Calculated properties

Task: estimate the r2SCAN on HSE06 geometries result for the Be–Mg complex (Be_Al–Mg_Al) in wurtzite AlN (charge 0, spin 1, about C1 symmetry, nucleus: Al with 4 N at 1.83 to 1.89 Å, 1.89 Å from the atom with the most spin) (remark: the sign means little, as η is near 1).
Answer: quadrupole coupling eQVzz/h of ²⁷Al 4.91 MHz